Formula & Symmetry & System & Theory & Remark & Result \\
\hline
IrTe5 & - & thin (010)-oriented layer, approximately 8 Å thick, with S on the outermost Te sites & HSE & doubtful & electron work function 5.37 eV \\
YPd2Al3 & P6/mmm, No. 191 & neutral missing yttrium atom, 54-atom simulation cell & GGA-PBEsol & - & N(E) within ~0.4 eV of EF 0.446 states/eV per atom \\
SrIrZn2 & P6_3/mmc, No. 194 & - & HSE12s & - & N(E) within ~0.4 eV of EF 0.445 states/eV per atom \\
PtPd2Au & R-3m, No. 166 & (10-10) surface plane, d_slab = 8.0 Å & GGA-PBEsol & - & surface energy σ 1.78 J/m² \\
Mo2CoNi3Si6 & Pm & - & WC & doubtful: it includes the strain energy of another functional's geometry & energy relative to the composition-weighted average of MoNi2Si3 and MoCo2Si3 in their R3m forms 8.484 meV per atom \\
KLaS2 & R-3m, No. 166 & (11-20) surface plane, d_slab = 4.2 Å & r²SCAN+D3(BJ)-ATM & - & calculated smallest direct gap 3.432 eV \\
Ag8SeTe3 & P1, No. 1 & neutral missing silver atom (next to 3 Ag, 1 Se and 3 Te), vs. pure elements, 24 atoms/cell & r²SCAN & - & defect formation enthalpy ΔHf 0.49 eV \\
NiRh2S4 & I4_1/amd, No. 141 & arsenic on the sulfur site, 1 out of 16 & HSE & doubtful: it includes the strain energy of another functional's geometry & substitutional energy 0.61 eV \\